* elementary step Mo(cyclo[CCHCHCHCH])(CO)2(NO)(ads) → Mo(CO)2(NO)(ads) + cyclo[CCHCHCHCH](ads) on the Mo(111) surface: optB88-vdW//rev-vdW-DF2 (remark: this method puts whole depositions too far uphill) reaction energy (each species adsorbed separately) -0.52 eV
* Al0.75Sc0.25N (wurtzite), In content 12.5% of cation sites, stress-free, one quasi-random Al30Sc12In6N48 cell: r2SCAN meta-GGA (remark: not checked against measurements) lattice constant a 3.271 Å, lattice constant c 5.124 Å
* free-standing SnO2 in the rutile structure (P42/mnm, (110) slab, thickness = 4 cation layers), 2×1 cell, with 2 HCl taken up on each face per 43 Å² cell: r2SCAN+rVV10 (remark: the same calculation in HSE06 missed its lab check; sensitive to the arrangement of H; the k-mesh can miss a band edge) ionisation energy (from the bulk band edge, mean of both faces) 8.17 eV
* amorphous Al2O3 film surface with an areal OH density of 7.2/nm², reaction O-H* + MoCp2H2 → O-MoH2(C5H5)* + CpH (MoCp2H2 = bis(cyclopentadienyl)dihydridomolybdenum) at a full inhibitor layer of bis(dimethylamino)dimethylsilane (bound by SiMe2(NMe2)2 + H* → SiC4H12N* + C2H7N; 1.8 per nm²), 1.11 nm² cell, gas at 10 Pa: transition-state theory on r2SCAN+rVV10 (remark: not checked against measurements; one patch of a glass that a learned potential made; the slab has a lower form; with estimated vibrations) log10 of the net rate per site in s⁻¹, ignoring competing reactions (150 °C) -23.9, log10 of the net rate per site in s⁻¹, ignoring competing reactions (250 °C) -19.5, log10 of the net rate per site in s⁻¹, ignoring competing reactions (350 °C) -16.5
* calcium- and zirconium-codoped wurtzite AlN, with 16.7% and 16.7% of cation sites occupied, respectively, (0001) film at +3% biaxial strain, one quasi-random Al32Ca8Zr8N48 cell: GGA-PBEsol (remark: not checked against measurements) lattice constant a 3.409 Å, lattice constant c 4.948 Å
* AlN(10-10) with one NH2 adsorbed at each top-layer Al site and one H at each top-layer N site, surface N atom (bonded to 3 Al, and to Al of the adsorbate; 1.8 Å below the adsorbate-free surface's top heavy atom) beside the adsorbed product of the step N-H* + AlBr3 → N-AlBr2* + HBr, coverage 1.08 per nm²: r2SCAN ΔSCF on r2SCAN+rVV10 geometries (remark: its lab check passed, but had no case like this; the product may have lower forms) core-level N 1s binding energy (from the vacuum level of the adsorbate-free surface, calibrated to one measured line) 400.76 eV, core-level N 1s binding-energy shift (relative to the substrate's own line) -0.11 eV, initial-state part of the N 1s shift (relative to the substrate's own line) -0.22 eV, final-state (screening) part of the N 1s shift (relative to the substrate's own line) 0.11 eV
* otherwise H-passivated 4H-SiC(0001), reaction C2H5* → H* + C2H4(g) (β-hydride elimination; the group's β H atom goes to the Si atom that bore the alkyl) at two neighbouring top atoms (Si-C2H5 and Si-H), 0.98 nm² cell: rev-vdW-DF2//r2SCAN+rVV10 (remark: not checked against measurements) activation barrier 3.57 eV, reverse barrier (from the adsorbed products) 2.40 eV
* the reaction Al(CH3CH(CH2)CH3)3* + CoCl2* → Al(CH3CH(CH2)CH3)3Cl* + CoCl* on Al/Co-terminated CoAl(110): RPBE//rev-vdW-DF2 (remark: this method puts whole depositions too far uphill; the program warned about an electronic state) reaction energy (each species adsorbed separately) -0.49 eV
* gas-phase dissociation SiHMe2 → SiHMe + CH3: PBE0-D3(BJ)//ωB97X-D3(BJ) (remark: not checked against measurements) bond dissociation energy at 0 K 2.89 eV
* HfZrO4 (P-1), Ta on Hf's site, an ordered alloy: DD-RSH-CAM distance from the Ta atom to its nearest neighbour, O (charge -2) 2.11 Å, displacement of the Ta atom from the lattice site (charge -2) 0.09 Å
* silicon (100) surface in the 2×1 reconstruction with one hydrogen atom bonded to each dimer atom, C atom (in C2H5O; bonded to 3 H and C) of reacted MeCHO (turned into C2H5O (with H from the slab, on Si)), coverage 0.85 per nm²: PBEsol ΔSCF on r2SCAN+rVV10 geometries (remark: other products may be lower) core-level C 1s binding energy (from the vacuum level of the adsorbate-free surface, calibrated to one measured line) 289.65 eV
* Ga(OH) + OH⁺ product channel in the gas-phase dissociation of Ga(OH)2⁺: ωB97M-V//ωB97X-D3(BJ) (remark: not checked against measurements) dissociation energy at 0 K 7.26 eV
* single adatom of Mo on Cu(111) with one quarter of its top-layer sites taken by Ag: transition-state theory on r2SCAN+rVV10 (remark: not checked against measurements; the added element's arrangement is assumed) rate per path of hopping in the easiest direction (25 °C) 3.2e+06 s⁻¹, rate per path of hopping in the easiest direction (100 °C) 4.7e+07 s⁻¹, rate per path of hopping in the easiest direction (250 °C) 1e+09 s⁻¹, rate per path of hopping in the easiest direction (400 °C) 5.6e+09 s⁻¹
* the gas-phase silylation Pt(CH3)2(cod) + Si2H6 → Pt(SiH3)(CH3)(cod) + SiH3CH3, cod: 1,5-cyclooctadiene: PW6B95-D3(BJ)//ωB97X-D3(BJ) (remark: not checked against measurements; a run didn't converge) transition-state enthalpy at 298 K (relative to the separated reactants, singlet path, step 1 of 2) 61.4 kJ/mol
* the aqueous cleavage of the Si-N bond of Si(OH)3-NHSi(OH)3 (a cluster model of silicon nitride) by water, 3 further explicit waters, in pure water, associative path: LC-ωPBE-D3(BJ)/SMD//B3LYP-D4 (remark: this method missed its lab check; the change with temperature is unreliable; ωB97M-V's Si-N barriers are far below those from measured etch rates) log10 of the Eyring rate per bond in s⁻¹ (80 °C, in pure water) 0.8, log10 of the Eyring rate per bond in s⁻¹ (160 °C, in pure water) 0.9
* amorphous Si2N2O functionalized with NH2 at 1.7/nm², OH at 3.4/nm² and NH at 3.4/nm², reaction N-H* + SiH4 → N-SiH3* + H2, 1.18 nm² cell, gas at 10 Pa: transition-state theory on rev-vdW-DF2//r2SCAN+rVV10 (remark: this method missed its lab check on sticking probabilities; its edge-sharing tetrahedra may be unusually reactive; one patch of a glass that a learned potential made; the slab has a lower form; with estimated vibrations) log10 of the net rate per site in s⁻¹, ignoring competing reactions (150 °C) -13.4, log10 of the net rate per site in s⁻¹, ignoring competing reactions (250 °C) -10.7, log10 of the net rate per site in s⁻¹, ignoring competing reactions (350 °C) -8.9, log10 of the net rate per site in s⁻¹, ignoring competing reactions (450 °C) -7.5
* gas-phase abstraction Ru(PhEt)(chd) + OH → Ru(cyclo[CH2CHCHCHCHCH])(PhEt) + H2O, PhEt: ethylbenzene, chd: 1,3-cyclohexadiene: ωB97X-D3(BJ) activation entropy at 298 K and 1 bar (from separated reactants, doublet path) -149.7 J/(mol K), zero-point contribution to the activation enthalpy (from separated reactants, doublet path) -3.0 kJ/mol
* third transition state for Si–N bond cleavage by aqueous HF2⁻ in the silicon nitride cluster model Si(NH2)2F-NHSiH3, 2 further explicit waters, etchant at 1 mol/L, associative path; at this point: Si-F forms: B3LYP-D4/C-PCM Si-N distance (bond to the leaving group) 1.762 Å, magnitude of the imaginary frequency 162 cm-1, Si-F distance (forming bond) 2.404 Å, angle between the forming bond and the bond to the leaving group 166 degrees
* the reaction Ni(iPr-dad)* → Ni* + iPr-dad* on Ni/Si-terminated NiSi(111), iPr-dad: 1,4-diisopropyl-1,4-diazabutadiene: harmonic transition-state theory on rev-vdW-DF2 (remark: this method missed its lab check on barriers; the barrier may be too low, as DFT didn't follow the whole path; the barrier may be far too high, as the path may not begin at the reactant's lowest pose) log10 of the forward rate constant in s⁻¹ (200 °C) 2.0, log10 of the forward rate constant in s⁻¹ (300 °C) 3.9, log10 of the forward rate constant in s⁻¹ (400 °C) 5.3
* free-standing (110) slab of monoclinic (P21/c) HfO2 with 8 cation layers, in-plane lattice relaxed, with areas as cut, bare: r2SCAN+rVV10 (remark: not checked against measurements) lower principal in-plane strain from the bulk's lattice (positive if tensile) -1.39 %, higher principal in-plane strain from the bulk's lattice (positive if tensile) 1.76 %, energy gained by relaxing the in-plane lattice 10.4 meV per cation
* interstitial O2 in an amorphous In–Ga–Zn oxide with atomic ratio In:Ga:Zn = 2:3:1: DD-PBE0 (remark: a learned potential made the glass; not checked against measurements, and a related check on crystals missed) standard deviation over sites beside voids of the transition level (0/-2) 0.15 eV, standard deviation over sites beside voids of the transition level (0/-1) 0.23 eV, standard deviation over sites beside voids of the transition level (-1/-2) 0.26 eV
* reaction Rh(C2H4)2(Cp)* → Rh(C2H4)(Cp)* + C2H4* on Si-terminated MnP-type RhSi(011) (axes b < a < c): optB88-vdW//rev-vdW-DF2 (remark: this method puts whole depositions too far uphill) reaction energy (each species adsorbed separately) -1.64 eV
* bare C54-TiSi2(001), aniline adsorbed, 1.57 nm² cell, gas at 10 Pa: transition-state theory on rev-vdW-DF2//r2SCAN+rVV10 (remark: not checked against measurements; includes a rearrangement of the surface; the slab has a lower form) log10 of the equilibrium fractional coverage by the intact molecule, ignoring reactions (250 °C) -0.2
* β-Si3N4(0001) slab capped with 6.0 NH2/nm² and 6.0 NH/nm², etch step (*N)2(*NH)Si(SH) + HF(g) → (*N)2SiF(SH) + *NH2 (HF breaking the Si-N back bond (to *NH)), 1.50 nm² cell: HSE06-D3(BJ)//r2SCAN+rVV10 calculated gap of the thin slab with its surface states (before the step) 4.36 eV, highest occupied level of the slab (before the step, relative to vacuum) -5.16 eV, lowest unoccupied level of the slab (before the step, relative to vacuum) -0.80 eV, calculated gap of the thin slab with its surface states (with the products adsorbed) 4.48 eV